Pb3CdTe4 [#74] | r²SCAN | energy relative to the P4/mmm order -6.064 meV/atom
ScAlN2 [R-3m] | LDA (remark: doubtful: it includes the strain energy of another functional's geometry) | energy relative to the P4/mmm order -106.1 meV/atom